First-principles data

Formula, Space group, Theory, Lowest zone-centre optic mode frequency (negative when imaginary) [cm^-1]
orthorhombic SiZn3Zr2, "Pmm2, no. 25", DFT (r2SCAN), 92.78
AgAlSe2, P3m1, DFT (r2SCAN), 41.33
trigonal CaInLaZn3, "P3m1, no. 156", DFT (PBEsol), 49.31
orthorhombic Ca2Ga3, "Immm, no. 71", hybrid DFT (HSE06), 36.98